DFT results

Calculations on a surface Ta atom (bonded to 5 N, and to F of the adsorbate; 0.7 Å below the adsorbate-free surface's top heavy atom; one of 3 alike) beside intact adsorbed SiF4 on clean, distorted cubic TaN(100) surface (θ = 0.65 nm⁻²) with PBEsol ΔSCF on r²SCAN+rVV10 geometries (remark: its lab check passed, but had no case like this; the thin slab distorts; the surface is metastable, as it has a lower form; partly dissociated, with a bond stretched by over 18%; the slab is probably too thin, so it may be 0.4 eV off; its calibration, in a metal, may not carry over) yield a Ta 4f7/2 core-level binding energy relative to EF (calibrated against one experimental peak) of 23.86 eV.

With r2SCAN, we obtain for molybdenum substituted for nickel at the Σ11 (113)[1-10] symmetrical tilt grain boundary in fluorite-structured NiSi2 (one segregated atom for every 0.72 nm² of boundary) (remark: not checked against measurements; the cut leaves faces that lie above the crystal's plain ones) a Δ(2γ_int) per solute atom in the Rice-Wang model, solute at its most stable site on either fracture surface (negative = embrittling) of 0.61 eV, a Δ(2γ_int), solute at its most stable site on either fracture surface of 0.14 J m⁻² and a ΔE_seg,surf vs substitutional site in bulk NiSi2, most stable site on either fracture surface, negative if bound of -0.09 eV.

With r²SCAN-D4//ωB97X-D3(BJ), we obtain for the gas-phase abstraction Pt(CH3)2(cod) + O → Pt(CH2)(CH3)(cod) + OH (cod: 1,5-cyclooctadiene) (remark: the same calculation in ωB97M-V missed its lab check on activation energies; the saddle lies below the separated products) a ΔH‡ (298 K, triplet path, vs. separated reactants) of -57.9 kJ/mol.

Calculations on subsurface interstitial P under the Mo/Si-terminated tetragonal MoSi2(110) surface (1.9 P atoms/nm², most stable site 2.15 to 4.3 Å deep) with BEEF-vdW on rescaled rev-vdW-DF2 geometries (remark: the same calculation in rev-vdW-DF2 missed its lab check on pure metals; metastable, as a structure with a displaced host atom lies over 1 eV lower) yield a formation energy of absorbed P from gas-phase PH3 with 3/2 H2(g) as by-product (negative means exothermic) of 5.26 eV and a relative energy (on-surface phosphorus taken as zero) of 6.97 eV.

With harmonic transition-state theory on rev-vdW-DF2, we obtain for the surface reaction O3_ads → O2_ads + O_ads on Ru(0001) with 2.9 × 10¹⁴ cm⁻² of preadsorbed PF3 (in-plane cell area 1.02 nm²) (remark: this method missed its lab check on clean surfaces' barriers; an adsorbed state may be short-lived; no saddle was found on the path) a common logarithm of the rate constant of the back reaction in s⁻¹ per site, at 300 °C and unit coverages of -40.7.

Calculations on the reaction CH2C(O)CHCO* → CHC(O)CHCO* + H* on Rh(100) with harmonic transition-state theory on optB88-vdW//rev-vdW-DF2 (remark: the same calculation in rev-vdW-DF2 missed its lab check on barriers) yield a log₁₀ of the forward rate constant kf (s⁻¹) at 200 °C of 3.6, a log₁₀ of the forward rate constant kf (s⁻¹) at 300 °C of 5.3, a log₁₀ of the forward rate constant kf (s⁻¹) at 400 °C of 6.5 and a common logarithm of the rate constant of the back reaction in s⁻¹ per site, at 300 °C and unit coverages of 7.5.

Calculations on H_i near the SiO2/Si-strained Si0.5Ge0.5(001) interface (1.1 Å into the amorphous SiO2 from interface 2, bonded to 2 Si at charge +1, bonded to 1 Si at charge -1, Fermi level at the VBM of Si0.5Ge0.5, against H2 molecules) with r2SCAN (remark: one site in one model; its depth differs with its charge; not checked against measurements) yield a formation energy (q = +1) of 1.14 eV.

With r2SCAN, we obtain for an O atom (bonded to 2 Ga and 1 Zn; 2.94 Å from the defect) at an O vacancy holding one H (charge +1; as H on metal; the missing O was bonded to 1 In, 1 Ga and 1 Zn; nearest metals Zn at 1.8 Å, In at 2.0 Å, Ga at 2.5 Å, Ga at 3.3 Å and In at 3.7 Å) in InGaZnO4 (amorphous, quench rate = 3 K/ps) (remark: such values missed their lab check; a learned potential made the glass) a ¹⁷O quadrupole coupling C_Q (eQV_zz/h) of -4.70 MHz and a η (EFG) of 0.74.

Calculations on Sn on Mo's site in 2H-MoTe2 in P63/mmc with HSE06 yield a nearest-neighbour Sn–Te distance, charge state -2 of 2.82 Å and a displacement of Sn from the lattice site in charge state -2 of 0.20 Å.

Calculations on cubic CdTe in F-43m (under uniaxial strain perpendicular to (111), in-plane lattice parameters fixed) with RPBE (remark: not checked against measurements) yield an ideal strength under uniaxial strain (first maximum of the true stress) of 3.96 GPa and a critical engineering strain εc at peak tensile stress of 11.4 %.

Calculations on an ordered monolayer of the sulfonic acid C12H26O3S (R-SO3H → RSO3* + ½ H2, R = dodecyl) on bare Ir(111) substrate (1-molecule cell, 5.24 molecules/nm²) with optB88-vdW on rev-vdW-DF2 geometries (remark: this kind of calculation missed its lab check; such changes were mostly too negative; noisy by about 0.05 eV) yield a work function difference (coated minus uncoated) of -3.43 eV.

Calculations on the aqueous cleavage of the Ge-O bond of Ge(OH)3-OGe(OH)3 (a cluster model of GeO2) by OH⁻ (4 further explicit waters, etchant at 1 mol/L, associative path) with ωB97M-V/SMD//B3LYP-D4 (remark: this method missed its lab check) yield a gas-phase ΔEel part of the activation Gibbs energy at 25 °C of 22.1 kJ/mol, a continuum solvation term of the activation Gibbs energy ΔG‡ at 25 °C of 10.2 kJ/mol, a ΔZPVE term in ΔG‡ (25 °C) of 0.3 kJ/mol, a finite-temperature enthalpy correction to the Gibbs free energy barrier (without ZPVE) at 25 °C of -3.4 kJ/mol and an entropic contribution (−TΔS‡) to the Gibbs free energy of activation at 25 °C of 6.2 kJ/mol.